Computed values

optB88-vdW//rev-vdW-DF2 predicts that H2 adsorbed on Si-terminated IrSi(011) (axes b < a < c) (remark: the same calculation in rev-vdW-DF2 missed its lab check on binding energies) has a harmonic ΔG_ads at 200 °C, 10 Pa of 0.65 eV, a harmonic ΔG_ads at 300 °C, 10 Pa of 0.79 eV and a harmonic ΔG_ads at 400 °C, 10 Pa of 0.92 eV.